Simulation summary

compound & symmetry & case & functional & remark & result \\
\hline
the reaction ScCp3* → Sc(cyclo[CCHCHCHCH])Cp2* + H* on Al/Sc-terminated Al3Sc(111) precovered with 2.5 (Cp) per nm² & - & 2.03 nm² cell & RPBE//rev-vdW-DF2 & the surface itself rearranges; only an estimate, as no saddle converged & change in transition-state energy from the clean surface, with both energies relative to the gas 0.94 eV \\
8-formula-unit perovskite CaTiO3 cell containing 1 Zn and 2 Ta in place of Ti atoms & - & lowest-energy configuration found, zero stress, space group P1, pseudocubic axes with a ≤ b ≤ c & DFT-PBEsol & the same calculation in PBEsol on the r2SCAN+rVV10 structure missed its lab check & optical dielectric constant along the a axis 5.62; b-axis optical permittivity 5.62; optical permittivity ε∞ along c 5.49 \\
RhSi & Pnma & hafnium dopant on a rhodium site, rich limits from the elemental reference phases or the onset of spontaneous vacancy formation, neglecting secondary compound phases & RPBE on r²SCAN geometries & not checked against measurements; may not be converged with the cell's size & Hf impurity formation energy in the Rh-rich limit, referenced to bulk Hf 1.46 eV; Hf impurity formation energy in the Si-rich limit, referenced to bulk Hf -0.12 eV \\
an extra Mn atom in porous organosilicate glass (SiCOH) with two methyl groups to three Si & - & charge +1, Fermi level at mid-gap, mean over cells' lowest sites & HSE06 on r²SCAN geometries & not checked against measurements; the glass is a bond-switching model & E_sol vs. isolated Mn atom -0.87 eV \\